Calculated properties

- tetragonal intermetallic Rh4PtAl5 in P4/mmm, #123: HISS calculated energy gap 0.00 eV
- tetragonal barium strontium hafnium oxide (Ba2SrHf2O7) in I4/mmm, #139, neutral Ba-site vacancy (V_Ba), 24-atom host supercell, chemical potentials taken from the elemental phases: HSE (remark: doubtful: it includes the strain energy of another functional's geometry) formation energy 9.66 eV
- Na4AgCuP2 in C2/m, Zn substituting for Cu, 1 in 4: r²SCAN lattice parameter a 7.019 Å, lattice parameter b 8.630 Å, unit cell dimension c 5.393 Å, average distance from the dopant site to its 2 nearest neighbors 2.266 Å, relative variation of the volume per atom 0.447 %
- BN in P-6m2, Au substituting for B (site 1 of 2), 12.5% Au: LDA (VWN) (remark: doubtful) net spin magnetic moment per cell 0.389 Bohr magnetons, largest single-site spin moment (m_max) 0.063 Bohr magnetons
- hexagonal intermetallic Au4Ag7 in P-6m2, #187, Pt atom occupying an Au lattice site (Pt_Au) (11-fold site), 1 out of 16: r²SCAN+D3(BJ) substitutional energy 0.06 eV
- cubic copper gallium germanide (CuGaGe) in F-43m, #216: HISS (remark: doubtful) density of electronic states g(E) within roughly 0.4 eV on either side of the Fermi level 0.278 states/eV per atom
- rhombohedral double perovskite Ba2BiTaO6, Zr atom occupying a Ba lattice site (Zr_Ba), 1 out of 6: HSE substitutional energy 1.09 eV
- USb2O6 in C2/m, sheet, 2 layers: r²SCAN+D4 energy of cleavage 0.51 J/m2
- monoclinic Ga3Al4BN8 in Cm, #8, Sn atom occupying a Ga lattice site (Sn_Ga) (site 2 of 2), 1 out of 12: GGA-PBEsol substitutional energy 3.43 eV
- rhombohedral intermetallic Mg5Zn in R32, #155, neutral Zn-site vacancy (V_Zn), 48-atom supercell, Zn-rich conditions: r²SCAN+D3(BJ) (remark: doubtful) formation energy 1.04 eV
- NaLiCO3 in P63/mmc: GGA-PBEsol formation energy per atom -1.72 eV atom⁻¹
- monoclinic ruthenium silicide (Ru2Si) in C2/m, #12, neutral antisite Ru on the Si sublattice (Ru_Si), 36-atom supercell, Si-rich conditions: r²SCAN formation energy 3.55 eV